At the r²SCAN, for the best-conducting or the mean polarisation level, LiMgIn2 [I4/mmm] shows an energy of the lowest plasmon for the best-conducting or the mean polarisation of 11.73 eV. According to r²SCAN, for the best-conducting or the mean polarisation, Sc3NiC4 [Immm] (wavelength: 550, thickness: 10) has an energy of the lowest plasmon for the best-conducting or the mean polarisation of 13.13 eV. According to r²SCAN, for the best-conducting or the mean polarisation, Y2MgGe2 [P4/mbm] has an energy of the lowest plasmon for the best-conducting or the mean polarisation of 14.90 eV. According to r²SCAN+rVV10, for the best-conducting or the mean polarisation, Lu3H2Br4 [P-3m1] has an energy of the lowest plasmon for the best-conducting or the mean polarisation of 3.54 eV. According to r²SCAN+rVV10, for the best-conducting or the mean polarisation, Ba2TaS4 [I4/mmm] has an energy of the lowest plasmon for the best-conducting or the mean polarisation of 1.20 eV. According to r²SCAN, for the best-conducting or the mean polarisation, Pd2In3 [P-3m1] has an energy of the lowest plasmon for the best-conducting or the mean polarisation of 12.09 eV. According to r²SCAN, for the best-conducting or the mean polarisation, LiTiIn4 [Pmmm] (wavelength: 300, thickness: 10) has an energy of the lowest plasmon for the best-conducting or the mean polarisation of 12.17 eV. According to r²SCAN+rVV10, for the best-conducting or the mean polarisation, HfSiS [P4/nmm] has an energy of the lowest plasmon for the best-conducting or the mean polarisation of 21.00 eV. At the r²SCAN, for the best-conducting or the mean polarisation level, Sc3CSb [Pm-3m] (remark: above a zero of ε1 at 0.74 eV that is too damped to count) shows an energy of the lowest plasmon for the best-conducting or the mean polarisation of 15.65 eV. At the r²SCAN+rVV10, for the best-conducting or the mean polarisation level, TiBCl [P-3m1] shows an energy of the lowest plasmon for the best-conducting or the mean polarisation of 6.18 eV. According to r²SCAN+rVV10, for the best-conducting or the mean polarisation, SrZn5 [P6/mmm] has an energy of the lowest plasmon for the best-conducting or the mean polarisation of 11.69 eV. According to r²SCAN, for the best-conducting or the mean polarisation, LiZnAl [Imma] has an energy of the lowest plasmon for the best-conducting or the mean polarisation of 12.78 eV.